Formula, Case, Functional, Remark, Hole effective mass (harmonic mean over directions) [m_0]
W3MoS7Te, sheet, DFT-PBE, doubtful, 0.496